| compound | space group | system | functional | remark | result |
|---|---|---|---|---|---|
| Co$_{8}$P$_{8}$Te$_{5}$Se$_{3}$ | P1, no. 1 | biaxially strained by -3% in the (001) plane | PBEsol | - | hole mass (harmonic mean over directions) 0.353 m_e; energy relative to the unstrained cell 34.10 meV/atom; mean in-plane stress, positive in tension -12.41 GPa |
| C5FeO5 | C2/c | -2% biaxial strain in the (001) plane | rVV10 | doubtful | hole mass (harmonic mean over directions) 5.655 m_e |